Computed values

r²SCAN on HSE06 geometries predicts that an interstitial H atom neighboring an In substitutional on Hf (H_{i}–In_{Hf}) in monoclinic HfO2 (P21/c) (charge -1, spin 1/2, about C1 symmetry, nucleus: Hf with 7 O at 2.04 to 2.24 Å, 3.54 Å from the atom with the most spin) (remark: hardly checked against measurements for such a metal; this charge is never the stable one; the orbital term is left out, and may be large; the isotropic part lacks core polarization) has a ¹⁷⁷Hf isotropic hyperfine parameter a_iso of 10.5 MHz and a dipolar ¹⁷⁷Hf hyperfine coupling constant T (A∥ = a_iso + 2T) of -0.37 MHz.

HSE06 hybrid DFT gives an interstitial H atom neighboring an Al substitutional on Si (H_{i}–Al_{Si}) in zircon-type HfSiO4 (charge -1, spin 1/2, about C1 symmetry, nucleus: Hf with 8 O at 2.11 to 2.27 Å, 4.17 Å from the atom with the most spin) (remark: this charge is never the stable one; the isotropic part lacks core polarization) a ¹⁷⁷Hf isotropic hyperfine parameter a_iso of 11.6 MHz and a dipolar ¹⁷⁷Hf hyperfine coupling constant T (A∥ = a_iso + 2T) of 0.86 MHz.

r²SCAN on HSE06 geometries gives an Y substitutional on Zr neighboring a F substitutional on O (Y_{Zr}–F_{O}) in ordered Hf0.5Zr0.5O2 (Pc) (polar orthorhombic phase, Hf and Zr in alternate (001) planes, charge -1, spin 1/2, on the O site with 1 Hf and 2 Zr at a mean 2.11 Å, about C1 symmetry, nucleus: Hf with 7 O at 2.05 to 2.25 Å, 3.24 Å from the atom with the most spin) (remark: hardly checked against measurements for such a metal; this charge is never the stable one; the isotropic part lacks core polarization) a ¹⁷⁷Hf isotropic hyperfine parameter a_iso of -12.6 MHz and a dipolar ¹⁷⁷Hf hyperfine coupling constant T (A∥ = a_iso + 2T) of 2.27 MHz.

HSE06 hybrid DFT predicts that a Si substitutional on Al neighboring a Hf substitutional on Al (Si_{Al}–Hf_{Al}) in α-Al2O3 (charge -1, spin 1/2, about C3 symmetry, nucleus: Hf with 6 O at 1.99 to 2.22 Å, part of the defect, 2.66 Å from the atom with the most spin) (remark: this charge is never the stable one; the isotropic part lacks core polarization) has a ¹⁷⁷Hf isotropic hyperfine parameter a_iso of 28.6 MHz and a dipolar ¹⁷⁷Hf hyperfine coupling constant T (A∥ = a_iso + 2T) of 1.64 MHz.